Computed values

Within r²SCAN, Al5Pt4Rh(110) surface (space group P4/m) (4.8 Å film) is found to have an E_vac − EF of 4.60 eV.
The (11-20) surface of Zr4ZnGaC2 (space group P-6m2) (4.9 Å film) was studied in GGA-PBEsol, where its E_vac − EF equals 3.35 eV.
Within GGA-PBEsol, InTi3(111) surface (space group Pm-3m) (11.9 Å film) is found to have an E_vac − EF of 4.39 eV.
The (11-20) surface of Sc2InS (space group R3m) (3.5 Å film) was studied in r²SCAN, where its E_vac − EF equals 3.35 eV.
AgPd2Ca3(110) surface (space group P4/mmm) (10.0 Å film) was studied in BEEF-vdW, where its E_vac − EF equals 3.09 eV.
The (100) surface of ScNiC2 (space group P4/nmm) (5.0 Å film) was studied in GGA-PBEsol, where its E_vac − EF equals 3.85 eV.
Within optB88-vdW, V3AsN(110) surface (space group Cmcm) (8.8 Å film) is found to have an E_vac − EF of 3.99 eV.
Within r²SCAN, Zn4Ag4Ba(001) surface (space group I4/m) (9.1 Å film) is found to have an E_vac − EF of 4.25 eV.